Simulation summary

isotropic Eliashberg theory in r2SCAN predicts that Cd4CuSe5 (space group #82) has a superconducting critical temperature T_c from the isotropic Eliashberg equations of 0.0 K.